MeNCH2 adsorbed on hydroxylated α-Al2O3(0001), with 15.3 bridging OH per nm², coverage 0.73 × 10¹⁴ cm⁻², molecular state by ωB97M-V//r²SCAN+rVV10 (remark: not checked against measurements) => adsorption energy (negative if bound) -0.52 eV
MoF₆ on an isolated monolayer of WSe₂, coverage 0.66 × 10¹⁴ cm⁻², molecular state by HSE06-D3//r²SCAN+rVV10 (remark: not checked against measurements; the program warned about an electronic state; the gap nearly closes, so it's sensitive to the cell and method) => adsorption energy (negative if bound) -0.49 eV